Computed values

When CoPtNi (Imm2) (-0.75% uniaxial strain along [100]) is calculated with GGA-PBEsol, the first-shell Ni bond distance (max.) is 2.659 Å and the average strain perpendicular to the loading direction is 0.212 %.